an atom of iodine bound to the Si termination of TiSi(210) (axes chosen so that b < c < a) was studied in rev-vdW-DF2, where its shortest bond from adsorbate I to surface Ti equals 2.83 Å.

Within optB88-vdW, SiH2I2 adsorbed on bare C54-TiSi2(001) (coverage 0.64 per nm², intact) (remark: the thin slab distorts; the surface is metastable, as it has a lower form; at best metastable, as a reacted form is lower in r2SCAN+rVV10) is found to have a shortest bond from adsorbate I to surface Ti of 2.89 Å.

TiI4 adsorbed on the N/Ti-terminated TiN(100) surface was studied in rev-vdW-DF2 (remark: an adsorbed state has a lower form, perhaps behind a barrier), where its shortest bond from adsorbate I to surface Ti equals 3.03 Å and its longest Ti-I bond length within the adsorbate equals 2.69 Å.